rutile TiO2 with 1 La for Ti and 1 interstitial H in 8 formula units, lowest arrangement found, stress-free, space group P1, the ideal rutile cell's axes a ≤ b | r2SCAN+rVV10 (remark: not checked against measurements; the rutile cell is partly reconstructed) | lattice constant a: 4.896 Å | lattice constant b: 4.983 Å | lattice constant c: 2.987 Å | volume per formula unit: 36.00 Å³ | largest deviation of a cell angle from 90°: 8.9 degrees
180° DW on (10-10) in wurtzite-type Al0.500Mg0.250Si0.250N, zigzag IDB* wall, 1 random configuration, cell size 216 sites | r2SCAN+rVV10 | lattice constant a (of a single domain): 3.118 Å | lattice constant c (of a single domain): 4.994 Å